Within HSE06, Ba4 S1 Se7 Si2 (space group No. 6) (remark: doubtful: it includes the strain energy of another functional's geometry) is found to have an energy of mixing from Ba2SiSe4 and Ba2SiS4 in the P21/m structure of 5.159 meV/atom.
Ba4 S5 Se3 Si2 (space group No. 1) was studied in rev-vdW-DF2 (remark: doubtful: it includes the strain energy of another functional's geometry), where its energy of mixing from Ba2SiSe4 and Ba2SiS4 in the P21/m structure equals 17.79 meV/atom.